Ru(0001), with a quarter layer of O in hcp hollows (2×2), after adsorbing 15.9 F per nm², removal of one surface atom as RuF4(g), 1.01 nm² cell; r²SCAN+rVV10 (remark: not checked against measurements; a rebuilt layer, which a real surface needn't reach; an upper bound); removal energy (at the easiest site found, with any ligands taken from the surface): 1.92 eV
amorphous Si2N2O with 1.7 NH2, 3.4 OH and 3.4 NH per nm², reaction O-H* + RuO4 → O-RuO3(OH)*, 1.18 nm² cell; rev-vdW-DF2//r²SCAN+rVV10 (remark: not checked against measurements; its edge-sharing tetrahedra may be unusually reactive; one patch of a glass that a learned potential made; the slab has a lower form); reaction energy (from the separated reactants to the adsorbed products): 0.24 eV
Be-substituted polar orthorhombic HfO₂ with Be on 9.38% of cation sites and 4.69% of the O sites vacant to compensate it, zero pressure, one Hf₂₉Be₃O₆₁ SQS; r²SCAN+rVV10 (remark: not checked against measurements; the polar phase is strongly distorted; a more distorted form of the stress-free polar phase is lower); Hill bulk modulus: 200 GPa; Hill shear modulus: 88 GPa
glassy InGaZnO₄, O atom (bonded to 1 In and 3 Ga; 2.93 Å from the defect) at an O vacancy holding one H (charge -1; as H on metal; the missing O was bonded to 2 In, 1 Ga and 1 Zn; nearest metals Zn at 1.6 Å, Ga at 2.2 Å, In at 2.4 Å, Ga at 3.1 Å and In at 3.3 Å); r2SCAN (remark: not checked against measurements; a learned potential made the glass; metals trap two of the electrons, and in HSE06 such forms are almost never as stable as charge +1; without the cell's charged background, about 0.2 eV higher per unit of positive charge; with the core hole its sign may differ); initial-state O 1s binding-energy shift (relative to its element's mean in the defect-free film): 0.45 eV; initial-state O 1s binding-energy shift (relative to the same atom without the defect): 0.11 eV